| crystal | theory | remark | reaction energy from total electronic energies [eV] | reaction free energy ΔG(T = 200 °C, pi = 1 bar for each gas) [eV] | reaction free energy ΔG(T = 300 °C, pi = 1 bar for each gas) [eV] | reaction free energy ΔG(T = 400 °C, pi = 1 bar for each gas) [eV] |
|---|---|---|---|---|---|---|
| the reaction MoI4(g) + 12 SiH2Cl2(g) → MoSi2(s) + 8 SiHCl3(g) + 2 SiI2(g) + 8 H2(g) | rev-vdW-DF2 | this method missed its lab check, putting depositions too far uphill | -1.31 | -3.85 | -4.30 | -4.77 |
| reaction 7 AlH3(N(CH3)3)(g) + 3 [CuI]3(g) → Cu9Al4(s) + 3 AlI3(g) + 7 N(CH3)3(g) + 21/2 H2(g) | optB88-vdW//rev-vdW-DF2 | this method missed its lab check, putting depositions too far uphill | -8.45 | -14.34 | -15.47 | -16.63 |
| reaction Hf(CH3)2Cp2(g) + SiH4(g) → HfSi(s) + 2 CpH(g) + 1/2 C2H4(g) + H2(g) + CH4(g) | RPBE//rev-vdW-DF2 | this method missed its lab check, putting depositions too far uphill | -0.03 | -1.58 | -1.91 | -2.23 |
| reaction Ir(CH2CHCH2)(CO)3(g) + 7/2 H2(g) → Ir(s) + 3 CO(g) + 3 CH4(g) | optB88-vdW//rev-vdW-DF2 | this method missed its lab check, putting depositions too far uphill | -1.49 | -2.30 | -2.54 | -2.76 |